[PBEsol ΔSCF on r²SCAN+rVV10 geometries] fluorinated monoclinic HfO2(-111), with 18.3 F per nm², surface Hf atom (bonded to 3 O and 4 F, and to N of the adsorbate; 2.2 Å below the adsorbate-free surface's top heavy atom) beside intact adsorbed N2H4, coverage 0.76 per nm² (remark: its lab check passed, but had no case like this; the surface is metastable, as it has a lower form; a bond of the surface opens; less sure for a transition metal in a compound): hafnium 4f7/2 core-electron binding energy shift (ΔCEBE) from the same level in the substrate = 0.83 eV